crystal & symmetry & system & functional & remark & result \\
\hline
Ni7Ge & P-6m2 & +3.6% biaxial strain in the (0001) plane & PBEsol+DMFT & - & calculated band gap 0.00 eV \\
monoclinic Mg2GeSiO6 & Cc & - & LDA & doubtful: it includes the strain energy of another functional's geometry & energy of formation -2.77 eV per atom \\
monoclinic Pt2Nb2S6TeSe & Cm & - & HSE & doubtful: it includes the strain energy of another functional's geometry & energy of formation -0.63 eV per atom \\
orthorhombic AlNb4 & Fmmm & under uniaxial strain of +1.5% in the [001] direction & PET-OMAD-S (machine-learned potential) & - & energy relative to the unstrained cell 1.296 meV/atom; uniaxial stress, positive in tension 1.579 GPa \\
trigonal TiCuInCl6 & P312 & +1.5% equibiaxial strain in (0001), other strain components zero & r²SCAN & - & energy relative to the unstrained cell 1.598 meV/atom; mean in-plane stress, positive in tension 0.875 GPa \\
NiGeO3 & R-3 & - & HSE & - & largest spin moment on one atom 1.735 μB \\
Sr2LuFeO6 & Fm-3m & - & GGA-PBEsol & - & Poisson's ratio (Hill average) 0.294; longitudinal speed of sound in a polycrystal 6.250 km/s; transverse speed of sound in a polycrystal 3.374 km/s; elastic Debye temperature 482.6 K \\
trigonal Mn2PbF6 & P-31m & alternating spin-up and spin-down (0001) planes & optB88-vdW & - & largest spin moment on one atom 4.606 μB; energy relative to the ferromagnetic start -1.45 meV per Mn atom \\